Calculated properties

* Cu(111) [Fm-3m] on top of ZrO2(110) [P21/c]: r²SCAN+rVV10 with HSE06 band edges (remark: this method failed a lab check: a barrier's change between two metals on one substrate) n-type Schottky barrier 1.76 eV, p-type Schottky barrier 3.45 eV [experiment: Cu on ZrO2: Schottky barrier for electrons 3.25 eV (ALD film on (100) Si, internal photoemission)]
* P4/nmm HfSiS(001) on R-3c Al2O3(01-12): r²SCAN+rVV10 with HSE06 band edges (remark: this method failed a lab check: a barrier's change between two metals on one substrate) n-type Schottky barrier 4.68 eV, p-type Schottky barrier 3.51 eV
* monolayer WSi2N4 on TaS2: r²SCAN+rVV10 with HSE06 band edges (remark: this method failed a lab check: a barrier's change between two contacts, against spectra) n-type Schottky barrier 2.37 eV, p-type Schottky barrier 0.324 eV
* monolayer PtS2 on Au(110): r²SCAN+rVV10 with HSE06 band edges (remark: this method failed a lab check: a barrier's change between two contacts, against spectra) n-type Schottky barrier 0.835 eV, p-type Schottky barrier 1.82 eV
* Tl deposited on InAs(110): r²SCAN with HSE06 band edges (remark: this method failed a lab check: a barrier's change between two contacts on one III–V crystal; this method failed a lab check: a barrier's change between two nitrides or other such compounds on Si or Ge) n-type Schottky barrier -0.304 eV, p-type Schottky barrier 0.554 eV
* Ti(0001) [P63/mmc] on top of ZnSe(111)B [F-43m], lattice match 4: r²SCAN+rVV10 with HSE06 band edges (remark: this method failed a lab check: a barrier's change between two metals on one substrate) n-type Schottky barrier 0.873 eV, p-type Schottky barrier 1.47 eV
* P63/mmc MnAs(10-10) on Pm-3m SrTiO3(110), fit 4: r²SCAN+rVV10 with HSE06 band edges (remark: this method failed a lab check: a barrier's change between two metals on one substrate) n-type Schottky barrier 0.110 eV, p-type Schottky barrier 3.23 eV
* ScPd3(100) [Pm-3m] on top of SrZn2P2(10-11) [P-3m1]: r²SCAN+rVV10 with HSE06 band edges (remark: this method failed a lab check: a barrier's change between two metals on one substrate) n-type Schottky barrier 1.06 eV, p-type Schottky barrier 0.388 eV
* Ni2Ge on CdSe(0001): r²SCAN with HSE06 band edges (remark: this method failed a lab check: a barrier's change between two contacts on one III–V crystal; this method failed a lab check: a barrier's change between two nitrides or other such compounds on Si or Ge) n-type Schottky barrier -0.413 eV, p-type Schottky barrier 1.83 eV
* BaAg5(0001) [P6/mmm] on top of NaBr(100) [Fm-3m]: r²SCAN+rVV10 with HSE06 band edges (remark: this method failed a lab check: a barrier's change between two metals on one substrate) n-type Schottky barrier 1.70 eV, p-type Schottky barrier 3.64 eV
* ML InSe in contact with TiS2: r²SCAN+rVV10 with HSE06 band edges (remark: this method failed a lab check: a barrier's change between two contacts, against spectra) n-type Schottky barrier 1.71 eV, p-type Schottky barrier 0.701 eV
* Pm-3m MgAg(110) on Pmc21 AlGaN2(010) [wurtzite (10-10)], fit 3: r²SCAN+rVV10 with HSE06 band edges (remark: this method failed a lab check: a barrier's change between two metals on one substrate) n-type Schottky barrier 2.24 eV, p-type Schottky barrier 2.15 eV